Simulation summary

| Crystal | Space group | System | Method | Adsorption energy of H2O at a cation site [eV] | Adsorption energy of NH3 at a cation site [eV] | H2O adsorption energy minus NH3 adsorption energy on a metal/metalloid cation [eV] |
|---|---|---|---|---|---|---|
| VKSi2O6(110) slab | No. 15 | on: cation | r2SCAN+U | -0.86 | -1.04 | 0.18 |